Computed values

Within r²SCAN, the (100) surface of Hf-Ga compound Hf₄Ga₃ [I4̄3d] (remark: perhaps lowered by a distortion) is found to have a surface formation energy of 1.83 J/m^2. Within r2SCAN+rVV10, the (101̄) surface of sodium calcium yttrium telluride NaCa₂YTe₄ [P2/m] (remark: may be polar) is found to have a surface formation energy of 0.56 J/m^2. The (112) surface of CsNbTeO6 [Imma] was studied in r²SCAN, where its surface formation energy equals 1.07 J/m^2. The (011) surface of Mg2TlSn2As5 [C2] was studied in r²SCAN, where its surface formation energy equals 0.57 J/m^2. The (010) surface of barium lead platinum oxide Ba₁₆PbPt₇O₂₄ [Amm2] was studied in r²SCAN, where its surface formation energy equals 1.13 J/m^2. Within r²SCAN, the (0001) surface of PtTi₈As₄Te₈ [R3̄m] is found to have a surface formation energy of 0.18 J/m^2. The (213) surface of Cu2Au5In [I4/mmm] was studied in r²SCAN, where its surface formation energy equals 0.95 J/m^2. Within r²SCAN, the (011̄1) surface of nickel zirconium telluride NiZrTe₂ [P3̄m1] (spin-unpolarized) is found to have a surface formation energy of 0.22 J/m^2. Within r²SCAN, the (0001) surface of Ti₂Ta₂Mo₃Si₂N₁₀ [R3m] is found to have a surface formation energy of 0.04 J/m^2. Within r2SCAN+rVV10, the (0001) surface of BSe [P6̄2c] is found to have a surface formation energy of 0.12 J/m^2. Within r²SCAN, the (101̄3) surface of titanium beryllium phosphide TiBeP [P6₃/mmc] is found to have a surface formation energy of 0.97 J/m^2. The (112̄0) surface of ordered BeSe₀.₃₇₅S₀.₆₂₅ [P3m1] was studied in r²SCAN, where its surface formation energy equals 0.52 J/m^2. The (0001) surface of yttrium hafnium zirconium nitride YHf₂ZrN₄ [P6₃/mmc] was studied in r²SCAN, where its surface formation energy equals 2.20 J/m^2. The (100) surface of LiSrCaMg2AlN4 [P21/m] was studied in r²SCAN, where its surface formation energy equals 1.29 J/m^2. The (100) surface of NaLiMgGeSe4 [I-4] was studied in r2SCAN+rVV10, where its surface formation energy equals 0.56 J/m^2. The (110) surface of Mn2Os3Si [Immm] was studied in r²SCAN, where its surface formation energy equals 3.01 J/m^2. Within r²SCAN, the (010) surface of Si₅O₄N₄ [Pmc2₁] is found to have a surface formation energy of 1.75 J/m^2. The (110) surface of Cs15NaPd8I16Cl32 [C2] was studied in r²SCAN, where its surface formation energy equals 0.11 J/m^2. Within r2SCAN+rVV10, the (10-2) surface of NaNbTe2 [P21/m] is found to have a surface formation energy of 0.49 J/m^2. Within r²SCAN, the (101̄4) surface of Hf₃B₄N [P6₃/mmc] is found to have a surface formation energy of 2.77 J/m^2. The (213) surface of sodium zirconium nitride NaZr₂N₃ [I4/mmm] was studied in r²SCAN, where its surface formation energy equals 1.47 J/m^2. The (102̄) surface of Se₅S [P1] was studied in r2SCAN+rVV10, where its surface formation energy equals 0.21 J/m^2. Within r²SCAN, the (110) surface of Be₂BPN₄ [Pc] is found to have a surface formation energy of 1.61 J/m^2. The (321) surface of lanthanum neodymium oxide La₅Nd₃O₁₂ [I2₁3] was studied in r²SCAN, where its surface formation energy equals 1.18 J/m^2.